{"compound": "zinc-blende InP", "space_group": "F-43m", "system": "Mo on In's site, charge +1, 2 unpaired electrons", "method": "r2SCAN", "on-site force constant of Mo (in any direction) [eV/Å²]": 15.2}
{"compound": "alpha-GaN", "system": "molybdenum incorporated on the gallium sublattice, net charge +3 e", "method": "r2SCAN", "on-site force constant of Mo (softest direction) [eV/Å²]": 39.1, "on-site force constant of Mo (intermediate direction) [eV/Å²]": 42.4, "on-site force constant of Mo (stiffest direction) [eV/Å²]": 42.4}